| Compound | Space group | Case | Theory | Remark | Result |
|---|---|---|---|---|---|
| single chlorine atom on the (100) face of tantalum | - | - | transition-state theory on PBEsol with r2SCAN+rVV10's prefactor | the same calculation in r2SCAN+rVV10 missed its lab check on barriers | rate per path of hopping in the easiest direction (25 °C) 3.4e+08 s⁻¹; rate per path of hopping in the easiest direction (100 °C) 2.4e+09 s⁻¹; rate per path of hopping in the easiest direction (250 °C) 2.2e+10 s⁻¹; rate per path of hopping in the easiest direction (400 °C) 7.3e+10 s⁻¹ |
| perovskite cell of 8 SrZrO3 units with co-substitution of 1 Zr by Nb and 1 O by N | - | lowest-energy config. found, stress = 0, SG P1, pseudocubic a ≤ b ≤ c | LDA | not checked against measurements; includes local shifts around the defects | mean polar displacement of Zr along a 0.003 Å; mean polar displacement of Zr along b 0.003 Å; mean polar displacement of Zr along c 0.014 Å |
| 4H-SiC | P63mc | C on Si's site next to a vacancy of Si, on the hexagonal site of Si and the quasi-cubic site of Si, net spin 2 μB at charge -2 and 1 μB at charge -3 | HISS | the spin is unsure; such values missed their lab check | vertical emission energy if radiative (electron capture at charge -2) 0.11 eV; vertical photoionization energy (electron release from charge -3) 0.98 eV; vertical emission energy if radiative (hole capture at charge -3) 2.70 eV; vertical photoionization energy (hole release from charge -2) 3.57 eV |
| formation of NH2NH* and HBr* from N2H4* and Br* on the (001) facet of β-Mo2N terminated by both molybdenum and nitrogen | - | - | optB88-vdW//rev-vdW-DF2 | not checked against measurements | reaction energy (each species adsorbed separately) 1.53 eV |
| N on O's site with added F near the interface of amorphous SiO2 on amorphous InGaZnO4 (model 2) | - | 3.5 Å into the a-InGaZnO4 from interface 1 | HSE06 | one site in one model; includes a wider rearrangement of the stack; an unsure charge correction; not checked against measurements | binding energy (positive if bound) relative to a free F atom (charge +5 before and after) 1.11 eV; binding energy (positive if bound) relative to a free F atom (charge +4 before and after) 4.27 eV; binding energy (positive if bound) relative to a free F atom (charge +3 before and after) 4.19 eV; binding energy (positive if bound) relative to a free F atom (Fermi level at mid-gap of amorphous InGaZnO4) 2.79 eV |
| MgAl2O4 spinel | Fd-3m | Li on Al's site | r2SCAN | - | distance from the Li atom to its nearest neighbour, O (charge -1) 1.93 Å; displacement of the Li atom from the lattice site (charge -1) 0.19 Å |
| CH2C(O)CHCHCHCH(a) → CH2C(O)CHCHCHC(a) + H(a) on the Pt(111) facet | - | - | rev-vdW-DF2 | not checked against measurements | reaction energy (each species adsorbed separately) 0.13 eV |
| SiI3CH3* → CH3* + SiI3* on the Mo/Si-terminated tetragonal MoSi2(110) surface | - | - | harmonic transition-state theory on RPBE//rev-vdW-DF2 | a much lower path may exist | log10 of the forward rate constant in s⁻¹ (200 °C) -4.9; log10 of the forward rate constant in s⁻¹ (300 °C) -1.7; log10 of the forward rate constant in s⁻¹ (400 °C) 0.6; log10 of the backward rate constant in s⁻¹ (300 °C, per site at unit coverages) 0.8; log10 of the reaction probability per collision from the gas (300 °C) -9.5 |
| free-standing (001) slab of monoclinic (P21/c) Hf0.5Zr0.5O2 with 6 cation layers | - | Hf and Zr planes in alternation, 2×1 cell, bare slab, 2 La substituted for Hf and 1 O vacancy per 53 Å² cell, dopants at mid-thickness | r2SCAN+rVV10 | not checked against measurements; the k-mesh can miss a band edge | ionisation energy (face with the higher vacuum level before doping) 7.59 eV; ionisation energy (face with the lower vacuum level before doping) 7.35 eV; electron affinity (face with the higher vacuum level before doping) 3.96 eV; electron affinity (face with the lower vacuum level before doping) 3.72 eV; theoretical band gap (counting any surface states) 3.63 eV |
| gas-phase dissociation CrO2H(NMe2) → Cr(O)H(NMe2) + O | - | - | CCSD(T)//ωB97X-D3(BJ) | not checked against measurements; some of this molecule's thresholds have a large triples correction | bond dissociation energy at 0 K 5.85 eV |
| elementary step N2H4* → NH2NH* + H* on Cl-covered Rh(211) with 5.6 preadsorbed Cl atoms per nm² | - | A = 1.07 nm² | harmonic transition-state theory on r2SCAN+rVV10//rev-vdW-DF2 | the same calculation in rev-vdW-DF2 missed its lab check on clean surfaces' barriers; the layer rearranges into a higher form than its reference, and a lower one may exist; any barrier to entering the layer is left out; the slab's lower magnetic state isn't used | log10 of the reaction probability per collision from the gas (300 °C, if the layer doesn't block it) 0.0 |
| reaction Zr(N(CH3)2)3(Cp)* → Zr(cyclo[CCHCHCHCH])(N(CH3)2)3* + H* on Al-terminated D023-ZrAl3(110) | - | - | rev-vdW-DF2 | this method missed its lab check | activation barrier from the adsorbed reactant 1.08 eV; energy of the transition state relative to the gas-phase reactant -0.55 eV |